According to DFT-r2SCAN, SrPbBr3Cl (Pmm2, no. 25) (remark: doubtful: the cell and its end members may not have kept one structure) has a mixing enthalpy with respect to P4/mmm SrPbCl4 and P4/mmm SrPbBr4 of 6.107 meV atom⁻¹.